GaInAg2Pt4 in P4/mmm, no. 123 (under biaxial strain of +1% in the (001) plane) was studied in PET-MAD-S 1.6 (machine-learned potential), where its average volume per atom equals 16.3 Å³/atom.
Sb2O2Se in Immm, no. 71 was studied in MS2, where its electronic density of states near the Fermi level (within about 0.2 eV) equals 0.079 states/eV per atom.
Within SevenNet-0 (machine-learned potential), Ga3Pt12Ir in P4/mmm, no. 123 is found to have a Hill-averaged shear modulus G_H of 35.19 GPa, a VRH Young's modulus of 100.4 GPa, a second-order elastic constant C11 of 258.9 GPa, a second-order elastic constant C12 of 216.1 GPa, a second-order elastic constant C13 of 211.2 GPa and a second-order elastic constant C33 of 267.1 GPa.
Within SOGGA, In2La2ZnMg in Immm, no. 71 is found to have an electronic density of states near the Fermi level (within about 0.2 eV) of 1.010 states/eV per atom.
Within PBEsol+D3(BJ), LaH2I in R-3m, no. 166 (remark: without LO-TO splitting) is found to have an ω_max(Γ) of 1095 cm-1.
Within AM05, CsCl-type RhMn (collinear up-up-down state) is found to have a magnetization M of 0.67 Bohr magnetons per atom.
Within PET-OMat-S (machine-learned potential), Nb6Mg3O11 in P-3m1, no. 164 (under biaxial strain of +1.5% in the (10-10) plane) is found to have a strain-induced change in total energy of 5.430 meV/atom and a mean in-plane stress (negative in compression) of 4.646 GPa.
Ni3Ag7 in C2/m, no. 12 was studied in EAM (force field), where its compression modulus equals 111 GPa.
Within PBE0, cubic perovskite cesium manganese chloride (under biaxial strain of +3% in the (001) plane) is found to have a calculated E_gap of 6.03 eV.
Within DFT-HSE06, AuRu3Hf8 in P4/mmm, no. 123 is found to have a compression modulus of 152 GPa.
zinc-blende tin telluride was studied in DFT-PBEsol, where its total energy with respect to the NiAs structure type equals 299.4 meV/atom.
Within DFT-r2SCAN, CaTlO6I in P312 is found to have a second-order elastic constant C33 of 99.71 GPa, a second-order elastic constant C44 of 37.20 GPa, a Poisson's ratio (Voigt–Reuss–Hill average) of 0.310, a polycrystalline P-wave velocity of 4.920 km s⁻¹, a transverse sound velocity v_t of the polycrystalline aggregate of 2.579 km s⁻¹ and a Debye temperature from elastic wave velocities of 355.2 K.
Bi2Ga4SeS in I-4m2, no. 119 was studied in DFT-HSE06, where its formation energy equals -0.12 eV per atom.
CuSi in Immm, no. 71 was studied in DFT-r2SCAN, where its unit cell dimension a equals 2.508 Å, its unit-cell edge length b equals 3.645 Å, its c-axis length equals 12.10 Å, its mass per unit volume equals 5.503 g/cm^3 and its mean nearest-neighbor separation equals 2.416 Å.
Within DFT-PBEsol, CoCsS2 in Immm, no. 71 (under biaxial strain of -1.5% in the (100) plane) is found to have a magnetization M of 0.15 Bohr magnetons per atom.
C6H4Br2O2Se in Pc, no. 7 was studied in r²SCAN+D3(BJ) (remark: doubtful), where its conduction-band effective mass equals 1.02 mₑ.
Within DFT-PBEsol, CdFe2Si in P4/mmm, no. 123 (remark: without LO-TO splitting) is found to have an ω_max(Γ) of 353 cm-1.
Within DFT-PBEsol, TaTl2SCl5 in I4mm, no. 107 is found to have an average volume per atom of 26.0 Å³/atom.
NbHfPbSrO6 in P4/nmm, no. 129 was studied in MACE-MPA-0 (machine-learned potential), where its softest optical mode frequency at q = 0 (negative if unstable) equals -118.3 cm-1.
ZnAg2Zr2F14 in C2/m, no. 12 was studied in mBEEF, where its calculated smallest direct gap equals 0.889 eV.
Ni4PtFeMn4 in P4mm, no. 99 was studied in DFT-r2SCAN, where its electronic density of states near the Fermi level (within about 0.2 eV) equals 0.469 states/eV per atom, its spin polarisation near the Fermi level equals -40.70 %, its Hill-averaged shear modulus G_H equals 78.38 GPa, its VRH Young's modulus equals 202.9 GPa, its second-order elastic constant C11 equals 230.2 GPa and its second-order elastic constant C12 equals 118.3 GPa.
C2H2N6O4 in P21/c, no. 14 (1.5 GPa) was studied in SevenNet-0+D3(BJ) (machine-learned potential) (remark: without LO-TO splitting), where its ω_max(Γ) equals 3038 cm-1.
CdPdSr2 in P4/mmm, no. 123 was studied in DFT-PBEsol, where its formation energy equals -0.39 eV per atom.
Ru2Co2Ni5 in C2/m was studied in MACE-MPA-0 (machine-learned potential), where its formation energy equals 0.10 eV per atom.